At the rev-vdW-DF2//r2SCAN+rVV10 level, the reaction TiCl4 → TiCl3* + Cl* on amorphous TiO2 with 4.1 OH per nm² (1.46 nm² cell) (remark: r2SCAN+rVV10 missed its lab check on barriers; one patch of a glass that a learned potential made) shows a TS energy relative to separated reactants of -0.69 eV.

According to r2SCAN+rVV10, the reaction [C5H7O2]* + Ru(tmm)(CO)3 → [C5H7O2]Ru(tmm)(CO)2* + CO (Ru(tmm)(CO)3 = tricarbonyl(trimethylenemethane)ruthenium) at a full inhibitor layer of acetylacetone (enol) (bound by Hacac + OH* → C5H7O2* + H2O; 3.6 per nm²), less one molecule per cell, on amorphous Al2O3 with 7.2 OH per nm² (1.11 nm² cell) (remark: not checked against measurements; an unconfirmed saddle; one patch of a glass that a learned potential made; the slab has a lower form) has a TS energy relative to separated reactants of 1.49 eV and an activation barrier from the adsorbed state of 1.94 eV.